DFT results

Within PET-OMAD-S+D3(BJ) (machine-learned potential), MoSSe in P-6m2 (under 3 GPa) is found to have a lowest optical phonon at the zone centre (negative if imaginary) of 44.74 cm⁻¹.
Cu2ZnTiS4 in Pmn21 was studied in DFT (PBEsol), where its volume equals 18 Å³/atom.